Calculated properties

ScGe$_{2}$SbTe$_{5}$ [P3m1]
functional: rev-vdW-DF2
calculated widest band gap in the vicinity of the Fermi level: 0.406 eV
calculated ε(lowest unoccupied) − ε(highest occupied): 0.406 eV

Hf$_{2}$ZrTiO$_{8}$ [I$\bar{4}$2m]
functional: HSEsol
calculated widest band gap in the vicinity of the Fermi level: 5.016 eV
calculated ε(lowest unoccupied) − ε(highest occupied): 5.016 eV

CeSn$_{3}$(111) slab [Pm$\bar{3}$m], 8.2 Å film
functional: GGA-PBE
DOS within ~0.2 eV of E$_{F}$: 1.964 states/eV per atom

MgCdZn$_{4}$O$_{6}$ [P3m1], neutral Zn vacancy defect (Vac$_{\mathrm{Zn}}$) (site 3 of 4), 36-atom cell, from the pure elements
functional: r2SCAN meta-GGA
E$_{form}$: 5.79 eV

Ti$_{4}$AgCu [P4/mmm]
functional: GGA-PBEsol
unit-cell parameter a: 2.902 Å
unit-cell parameter c: 11.18 Å
volumetric mass density: 6.399 g/cm³
average nearest-neighbor distance: 2.738 Å
minimum distance between any two atoms: 2.669 Å

mercury telluride(100) slab [I$\bar{4}$m2], 14.7 Å film
functional: GGA-PBEsol
calculated E$_{gap}$: 0.00 eV
measured: bulk HgTe (phase not stated): band gap 0.0 eV (zero-gap material)

ZrTiC2 [Pmmn], (010) surface, 9.6 Å film
functional: GGA-PBEsol
surface energy σ: 2.52 J/m²

CoAl$_{6}$(100) slab [I4/mmm], 7.0 Å film
functional: GGA-PBEsol
surface energy σ: 1.60 J/m²

nickel oxide, (001)-oriented film, about 10 Å thick
functional: GGA-PBEsol
remark: doubtful
unit-cell parameter a: 2.897 Å
average nearest-neighbor distance: 1.970 Å
thickness between the outermost atoms: 8.489 Å

TaW$_{6}$Mo [P2/m], neutral Mo on the Ta site (Mo$_{\mathrm{Ta}}$), 32-atom cell
functional: GGA-PBEsol
average outward movement of the atoms coordinating the defect site: -0.018 Å
largest atomic shift in the host crystal: 0.023 Å

Ti$_{2}$CN [R$\bar{3}$m]
functional: GGA-PBE
unit-cell parameter a: 3.031 Å
unit-cell parameter c: 14.88 Å
volumetric mass density: 5.124 g/cm³
average nearest-neighbor distance: 2.142 Å
minimum distance between any two atoms: 2.139 Å

TaNbC$_{2}$(11$\bar{2}$0) slab [P$\bar{6}$m2], 5.6 Å film
functional: GGA-PBE
DOS within ~0.2 eV of E$_{F}$: 0.266 states/eV per atom